[r²SCAN] Si-I, chlorine at an interstitial site (Cl_i), charge state +1 (remark: such values missed their lab check; one k-point can split like atoms by about 0.3 eV; the frozen core may make Si's shifts 10 to 20% too large): initial-state Si 2p core-level binding-energy shift relative to the perfect crystal, averaged over 2 atoms 2.1 Å from the defect center = 1.04 eV, initial-state Si 2p core-level binding-energy shift relative to the perfect crystal, averaged over 2 atoms 2.8 Å from the defect center = 0.36 eV, initial-state Si 2p ΔBE referenced to the defect-free host (1 atom, distance to defect center 3.2 Å, algebraic minimum over 2 nonequivalent sites at that distance) = 0.29 eV, initial-state Si 2p core-level binding energy shift relative to the pristine crystal for an atom 3.2 Å from the defect center (higher value of 2 inequivalent site types at that distance) = 0.38 eV, initial-state Si 2p ΔBE referenced to the defect-free host (1 atom, distance to defect center 3.3 Å, algebraic minimum over 2 nonequivalent sites at that distance) = 0.30 eV, initial-state Si 2p core-level binding energy shift relative to the pristine crystal for an atom 3.3 Å from the defect center (higher value of 2 inequivalent site types at that distance) = 0.38 eV